Simulation summary

compound & symmetry & functional & calculated E$_{gap}$ [eV] \\
\hline
cristobalite-type boron phosphate & I$\bar{4}$, no. 82 & r2SCANh & 9.30 \\